Computed values

## α-HfNBr
G0W0@r²SCAN, before the exciton results
calculated band gap by G0W0, before the exciton: 3.51 eV